{"formula": "zinc-blende AlP", "sg": "F-43m", "case": "on the lattice of GaP", "xc": "PET-OMat-S+D3(BJ) (machine-learned potential)", "Voigt–Reuss–Hill shear modulus [GPa]": 47.50, "VRH-averaged elastic modulus E [GPa]": 121.1, "C11 [GPa]": 131.7, "C12 [GPa]": 68.35, "C44 [GPa]": 62.35, "Poisson's ratio from the Hill-averaged bulk and shear moduli": 0.274}
{"formula": "tetragonal SnZnO2", "sg": "P-4m2", "xc": "LDA", "ρ [g/cm^3]": 6.352, "average nearest-neighbor distance [Å]": 2.068, "lattice constant a [Å]": 3.256, "c [Å]": 10.66, "Sn-site bond length averaged over the 4 nearest neighbours [Å]": 2.282}
{"formula": "Ru2CoPtSi8", "sg": "R3m", "xc": "MACE-MPA-0 (machine-learned potential)", "remark": "doubtful: it relaxed to a cell whose proportions differ from the given one's by over 8%; without LO-TO splitting", "highest Γ-point phonon frequency [1/cm]": 374}
{"formula": "rhombohedral Li2TaVO6", "sg": "R-3", "xc": "PBE+U", "calculated VBM–CBM gap [eV]": 1.7}